Simulation summary

r2SCAN gives interstitial H in loosely packed, low-density amorphous InGaZnO4 (4.75 g/cm³) (charge -1, as a hydroxyl whose O is bonded to Ga at 1.98 Å, In at 2.32 Å, with the next O 3.14 Å from H) (remark: a learned potential made the glass; this method's wavenumbers just missed their lab check) a calculated harmonic O-H stretch frequency of 3804 cm-1, an O-H bond length of 0.962 Å and a Bader charge of H of 0.55 e.